Within r2SCAN meta-GGA, a neutral scandium-site vacancy (VSc) (site 2 of 3) in GaSc5N6 in P-6m2, No. 187 (36-atom cell) (remark: doubtful: the moment doesn't fit the electron count, so bands are partly filled on this k-mesh) is found to have a theoretical maximum gap around the Fermi energy of 1.460 eV and a theoretical highest occupied to lowest unoccupied eigenvalue gap of 0.000 eV.